Formula, Space group, Case, Theory, Remark, Heat of formation [eV/atom], measured
Ti4CuC2Sb, P-6m2, -, vdW-DF-cx, -, -0.61, -
V2MoO8, Cm, -, r2SCAN+rVV10, doubtful: it includes the strain energy of another functional's geometry, -2.36, -
YCo2B2, I4/mmm, -, WC, -, -0.63, -
MgNb2Ru3, P4/mmm, -, HSE06, -, -0.50, -
Hf4CN3, Amm2, -, SevenNet-l3i5 (machine-learned potential), -, -1.18, -
In4BNP4, Cm, -, PBEsol, -, -0.05, -
BaPtSnSi2, I4mm, -, r2SCAN, -, -0.63, -
Ti2AlRh, P4/mmm, -, HSE06, -, -0.64, -
YTiGe, P4/nmm, -, WC, doubtful: it includes the strain energy of another functional's geometry, -0.76, -
Ba2CdSbO6, Fm-3m, -, r2SCAN, -, -2.10, -
Ir2CuZn3, Cmmm, -, optB86b-vdW, doubtful: it includes the strain energy of another functional's geometry, -0.16, -
Ca4Nb2O9, P63/m, -, SevenNet-l3i5+D3(BJ) (machine-learned potential), -, -2.98, -
CuAgZnSiTe4, I-4, -, r2SCAN, -, -0.21, -
KNaSrSn, F-43m, -, PET-MAD-S 1.6 (machine-learned potential), -, -0.39, -
NiAu2In4, R-3m, -, r2SCAN+rVV10, -, -0.21, -
Ir3Ni, P-6m2, -, HSE06, doubtful: it includes the strain energy of another functional's geometry, 0.16, -
Ca7Be, P-6m2, -, r2SCAN, -, 0.27, -
NbTiSi2, Pmn21, -, r2SCAN, -, -0.72, -
LiAgCu, P3m1, -, PBEsol, -, 0.02, -
ZrNbMo, I4mm, -, HSE06, doubtful: it includes the strain energy of another functional's geometry, -0.01, -
gamma-magnesium hydride, Pbcn, input cell of Pbcn symmetry, SCAN, doubtful: it includes the strain energy of another functional's geometry, -0.28, "MgH2 (rutile, P42/mnm): formation enthalpy -75.3 kJ/mol"
AgCuHgSnS4, I-4, -, PBEsol, -, -0.30, -
Mn2FeNi, Pmm2, -, LAK, "doubtful: a missing or small moment may come from starting with too little spin, or none", 0.94, -
SiGeCl4, Pmn21, -, r2SCAN+D3(BJ), -, -1.05, -
Ag2Bi2O2SSe, P4mm, -, BEEF-vdW, -, -0.67, -
TiZrSn2P2, P4mm, -, HSE06, -, -0.40, -
Al3P2As, P63mc, -, PBEsol, -, -0.52, -
Sn3S4Se2, P3m1, -, LDA, doubtful: it includes the strain energy of another functional's geometry, -0.45, -
La3As2Te, Immm, -, SevenNet-0 (machine-learned potential), -, -1.63, -
Al4BP5, R3m, -, r2SCAN, -, -0.52, -
Ba2YO3F, P4/nmm, -, PBEsol, -, -3.26, -
Ag2CaPbCl6, R3, -, vdW-DF3-opt2, -, -1.39, -